Relaxed structures from a DFT study of C (P63/mmc); graphitic structure, in shear on (10-10) along [-12-10]

They can include metastable forms, forms that only their symmetry keeps from distorting, and reference structures, such as a clean host or a free molecule. Many lattices were held, and may come from another functional.

The crystal (C), relaxed in r2SCAN+rVV10 with its shear strain held at 1.4% and its other strains free:
{"group": "P2_1/m", "cell": {"a": 2.44, "b": 6.667, "c": 2.455, "beta": 119.39}, "sites": [["C", "2e", 0.0013, 0.25, 0.0022], ["C", "2e", 0.3321, 0.75, 0.6634]]}

The crystal (C), relaxed in r2SCAN+rVV10 with its shear strain held at 3.5% and its other strains free:
{"group": "P2_1/m", "cell": {"a": 2.42, "b": 6.667, "c": 2.454, "beta": 118.45}, "sites": [["C", "2e", 0.173, 0.25, 0.3478], ["C", "2e", 0.4933, 0.75, 0.9881]]}

The crystal (C), relaxed in r2SCAN+rVV10 with its shear strain held at 7% and its other strains free:
{"group": "P2_1/m", "cell": {"a": 2.388, "b": 6.665, "c": 2.452, "beta": 116.81}, "sites": [["C", "2e", 0.0002, 0.75, 0.9821], ["C", "2e", 0.3351, 0.75, 0.6439]]}

The crystal (C), relaxed in r2SCAN+rVV10 with its shear strain held at 10.5% and its other strains free:
{"group": "P2_1/m", "cell": {"a": 2.362, "b": 6.658, "c": 2.449, "beta": 115.08}, "sites": [["C", "2e", 0.1523, 0.25, 0.8605], ["C", "2e", 0.4891, 0.25, 0.5203]]}

The crystal (C), relaxed in r2SCAN+rVV10 with its shear strain held at 14% and its other strains free:
{"group": "P2_1/m", "cell": {"a": 2.339, "b": 6.658, "c": 2.445, "beta": 113.29}, "sites": [["C", "2e", 0.1421, 0.25, 0.8767], ["C", "2e", 0.4812, 0.25, 0.5348]]}

The crystal (C), relaxed in r2SCAN+rVV10 with its shear strain held at 17.5% and its other strains free:
{"group": "P2_1/m", "cell": {"a": 2.322, "b": 6.625, "c": 2.44, "beta": 111.42}, "sites": [["C", "2e", 0.1137, 0.25, 0.8877], ["C", "2e", 0.4561, 0.25, 0.5448]]}

The crystal (C), relaxed in r2SCAN+rVV10 with its shear strain held at 21% and its other strains free:
{"group": "P2_1/m", "cell": {"a": 2.308, "b": 6.598, "c": 2.436, "beta": 109.52}, "sites": [["C", "2e", 0.0937, 0.25, 0.9186], ["C", "2e", 0.4393, 0.25, 0.5748]]}

The crystal (C), relaxed in r2SCAN+rVV10 with its shear strain held at 24.5% and its other strains free:
{"group": "P2_1/m", "cell": {"a": 2.301, "b": 6.554, "c": 2.431, "beta": 107.57}, "sites": [["C", "2e", 0.0519, 0.25, 0.9374], ["C", "2e", 0.4011, 0.25, 0.5928]]}

The crystal (C), relaxed in r2SCAN+rVV10 with its shear strain held at 28% and its other strains free:
{"group": "P2_1/m", "cell": {"a": 2.299, "b": 6.5, "c": 2.43, "beta": 105.63}, "sites": [["C", "2e", 0.0687, 0.25, 0.9248], ["C", "2e", 0.4214, 0.25, 0.5806]]}

The crystal (C), relaxed in r2SCAN+rVV10 with its shear strain held at 26.25% and its other strains free:
{"group": "P2_1/m", "cell": {"a": 2.3, "b": 6.524, "c": 2.431, "beta": 106.61}, "sites": [["C", "2e", 0.084, 0.75, 0.917], ["C", "2e", 0.4348, 0.75, 0.5725]]}

The crystal (C), relaxed in r2SCAN+rVV10 with its shear strain held at 25.38% and its other strains free:
{"group": "P2_1/m", "cell": {"a": 2.299, "b": 6.561, "c": 2.432, "beta": 107.1}, "sites": [["C", "2e", 0.0971, 0.75, 0.9102], ["C", "2e", 0.4468, 0.75, 0.5655]]}

The crystal (C), relaxed in r2SCAN+rVV10 with its shear strain held at 35% and its other strains free:
{"group": "P2_1/m", "cell": {"a": 2.319, "b": 6.404, "c": 2.43, "beta": 101.71}, "sites": [["C", "2e", 0.0706, 0.75, 0.9198], ["C", "2e", 0.4329, 0.75, 0.5744]]}

The crystal (C), relaxed in r2SCAN+rVV10 with its shear strain held at 38.5% and its other strains free:
{"group": "P2_1/m", "cell": {"a": 2.331, "b": 6.383, "c": 2.429, "beta": 99.78}, "sites": [["C", "2e", 0.0644, 0.25, 0.9261], ["C", "2e", 0.4328, 0.25, 0.5796]]}

The crystal (C), relaxed in r2SCAN+rVV10 with its shear strain held at 31.5% and its other strains free:
{"group": "P2_1/m", "cell": {"a": 2.307, "b": 6.387, "c": 2.429, "beta": 103.66}, "sites": [["C", "2e", 0.0722, 0.25, 0.922], ["C", "2e", 0.4291, 0.25, 0.5776]]}

The crystal (C), relaxed in rev-vdW-DF2 with its shear strain held at 1.4% and its other strains free:
{"group": "P2_1/m", "cell": {"a": 2.451, "b": 6.65, "c": 2.465, "beta": 119.39}, "sites": [["C", "2e", 0, 0.75, 0.997], ["C", "2e", 0.3335, 0.75, 0.6625]]}

The crystal (C), relaxed in rev-vdW-DF2 with its shear strain held at 3.5% and its other strains free:
{"group": "P2_1/m", "cell": {"a": 2.43, "b": 6.646, "c": 2.465, "beta": 118.45}, "sites": [["C", "2e", 0.0003, 0.75, 0.9915], ["C", "2e", 0.334, 0.75, 0.6553]]}

The crystal (C), relaxed in rev-vdW-DF2 with its shear strain held at 7% and its other strains free:
{"group": "P2_1/m", "cell": {"a": 2.398, "b": 6.638, "c": 2.463, "beta": 116.82}, "sites": [["C", "2e", 0.0074, 0.75, 0.9867], ["C", "2e", 0.3423, 0.75, 0.648]]}

The crystal (C), relaxed in rev-vdW-DF2 with its shear strain held at 10.5% and its other strains free:
{"group": "P2_1/m", "cell": {"a": 2.371, "b": 6.628, "c": 2.459, "beta": 115.09}, "sites": [["C", "2e", 0.0137, 0.75, 0.9769], ["C", "2e", 0.3504, 0.75, 0.6362]]}

The crystal (C), relaxed in rev-vdW-DF2 with its shear strain held at 14% and its other strains free:
{"group": "P2_1/m", "cell": {"a": 2.348, "b": 6.606, "c": 2.455, "beta": 113.3}, "sites": [["C", "2e", 0.0199, 0.75, 0.9593], ["C", "2e", 0.3589, 0.75, 0.6168]]}

The crystal (C), relaxed in rev-vdW-DF2 with its shear strain held at 17.5% and its other strains free:
{"group": "P2_1/m", "cell": {"a": 2.33, "b": 6.596, "c": 2.45, "beta": 111.43}, "sites": [["C", "2e", 0.0423, 0.75, 0.9476], ["C", "2e", 0.3846, 0.75, 0.6038]]}

The crystal (C), relaxed in rev-vdW-DF2 with its shear strain held at 21% and its other strains free:
{"group": "P2_1/m", "cell": {"a": 2.317, "b": 6.573, "c": 2.445, "beta": 109.51}, "sites": [["C", "2e", 0.0765, 0.75, 0.9221], ["C", "2e", 0.4226, 0.75, 0.5774]]}

The crystal (C), relaxed in rev-vdW-DF2 with its shear strain held at 24.5% and its other strains free:
{"group": "P2_1/m", "cell": {"a": 2.31, "b": 6.512, "c": 2.441, "beta": 107.57}, "sites": [["C", "2e", 0.0802, 0.75, 0.9193], ["C", "2e", 0.4294, 0.75, 0.5737]]}

The crystal (C), relaxed in rev-vdW-DF2 with its shear strain held at 22.75% and its other strains free:
{"group": "P2_1/m", "cell": {"a": 2.313, "b": 6.542, "c": 2.443, "beta": 108.55}, "sites": [["C", "2e", 0.0943, 0.75, 0.9085], ["C", "2e", 0.4418, 0.75, 0.5632]]}

The crystal (C), relaxed in rev-vdW-DF2 with its shear strain held at 28% and its other strains free:
{"group": "P2_1/m", "cell": {"a": 2.307, "b": 6.464, "c": 2.438, "beta": 105.62}, "sites": [["C", "2e", 0.0765, 0.75, 0.9178], ["C", "2e", 0.4295, 0.75, 0.5718]]}

The crystal (C), relaxed in rev-vdW-DF2 with its shear strain held at 35% and its other strains free:
{"group": "P2_1/m", "cell": {"a": 2.326, "b": 6.32, "c": 2.436, "beta": 101.67}, "sites": [["C", "2e", 0.0682, 0.75, 0.9247], ["C", "2e", 0.4311, 0.75, 0.5776]]}

The crystal (C), relaxed in rev-vdW-DF2 with its shear strain held at 38.5% and its other strains free:
{"group": "P2_1/m", "cell": {"a": 2.338, "b": 6.31, "c": 2.435, "beta": 99.74}, "sites": [["C", "2e", 0.0645, 0.75, 0.9241], ["C", "2e", 0.4338, 0.75, 0.5757]]}

The crystal (C), relaxed in rev-vdW-DF2 with its shear strain held at 31.5% and its other strains free:
{"group": "P2_1/m", "cell": {"a": 2.315, "b": 6.341, "c": 2.436, "beta": 103.63}, "sites": [["C", "2e", 0.0717, 0.75, 0.9232], ["C", "2e", 0.429, 0.75, 0.5769]]}

The crystal (C), relaxed in optB88-vdW with its shear strain held at 1.4% and its other strains free:
{"group": "P2_1/m", "cell": {"a": 2.451, "b": 6.705, "c": 2.466, "beta": 119.39}, "sites": [["C", "2e", 0, 0.75, 0.9972], ["C", "2e", 0.3334, 0.75, 0.6628]]}

The crystal (C), relaxed in optB88-vdW with its shear strain held at 3.5% and its other strains free:
{"group": "P2_1/m", "cell": {"a": 2.43, "b": 6.709, "c": 2.465, "beta": 118.45}, "sites": [["C", "2e", 0.1659, 0.25, 0.8448], ["C", "2e", 0.4997, 0.25, 0.5088]]}

The crystal (C), relaxed in optB88-vdW with its shear strain held at 7% and its other strains free:
{"group": "P2_1/m", "cell": {"a": 2.399, "b": 6.704, "c": 2.463, "beta": 116.81}, "sites": [["C", "2e", 0.0066, 0.75, 0.9856], ["C", "2e", 0.3415, 0.75, 0.6474]]}

The crystal (C), relaxed in optB88-vdW with its shear strain held at 10.5% and its other strains free:
{"group": "P2_1/m", "cell": {"a": 2.372, "b": 6.712, "c": 2.459, "beta": 115.08}, "sites": [["C", "2e", 0.012, 0.75, 0.9732], ["C", "2e", 0.3488, 0.75, 0.6331]]}

The crystal (C), relaxed in optB88-vdW with its shear strain held at 14% and its other strains free:
{"group": "P2_1/m", "cell": {"a": 2.35, "b": 6.696, "c": 2.455, "beta": 113.28}, "sites": [["C", "2e", 0.0239, 0.75, 0.9616], ["C", "2e", 0.3633, 0.75, 0.62]]}

The crystal (C), relaxed in optB88-vdW with its shear strain held at 17.5% and its other strains free:
{"group": "P2_1/m", "cell": {"a": 2.332, "b": 6.689, "c": 2.45, "beta": 111.41}, "sites": [["C", "2e", 0.044, 0.75, 0.9442], ["C", "2e", 0.3865, 0.75, 0.6015]]}

The crystal (C), relaxed in optB88-vdW with its shear strain held at 21% and its other strains free:
{"group": "P2_1/m", "cell": {"a": 2.318, "b": 6.63, "c": 2.447, "beta": 109.53}, "sites": [["C", "2e", 0.0772, 0.25, 0.9235], ["C", "2e", 0.423, 0.25, 0.5797]]}

The crystal (C), relaxed in optB88-vdW with its shear strain held at 24.5% and its other strains free:
{"group": "P2_1/m", "cell": {"a": 2.312, "b": 6.589, "c": 2.443, "beta": 107.58}, "sites": [["C", "2e", 0.0828, 0.75, 0.9213], ["C", "2e", 0.4318, 0.75, 0.577]]}

The crystal (C), relaxed in optB88-vdW with its shear strain held at 22.75% and its other strains free:
{"group": "P2_1/m", "cell": {"a": 2.314, "b": 6.617, "c": 2.445, "beta": 108.56}, "sites": [["C", "2e", 0.0951, 0.75, 0.9079], ["C", "2e", 0.4424, 0.75, 0.5638]]}

The crystal (C), relaxed in optB88-vdW with its shear strain held at 28% and its other strains free:
{"group": "P2_1/m", "cell": {"a": 2.309, "b": 6.551, "c": 2.441, "beta": 105.63}, "sites": [["C", "2e", 0.0674, 0.25, 0.9228], ["C", "2e", 0.4201, 0.25, 0.5783]]}

The crystal (C), relaxed in optB88-vdW with its shear strain held at 35% and its other strains free:
{"group": "P2_1/m", "cell": {"a": 2.329, "b": 6.412, "c": 2.441, "beta": 101.72}, "sites": [["C", "2e", 0.067, 0.75, 0.9209], ["C", "2e", 0.4291, 0.75, 0.5762]]}

The crystal (C), relaxed in optB88-vdW with its shear strain held at 38.5% and its other strains free:
{"group": "P2_1/m", "cell": {"a": 2.342, "b": 6.407, "c": 2.441, "beta": 99.8}, "sites": [["C", "2e", 0.0584, 0.75, 0.9103], ["C", "2e", 0.4267, 0.75, 0.5648]]}

The crystal (C), relaxed in optB88-vdW with its shear strain held at 31.5% and its other strains free:
{"group": "P2_1/m", "cell": {"a": 2.317, "b": 6.44, "c": 2.44, "beta": 103.66}, "sites": [["C", "2e", 0.0712, 0.25, 0.4224], ["C", "2e", 0.428, 0.25, 0.078]]}
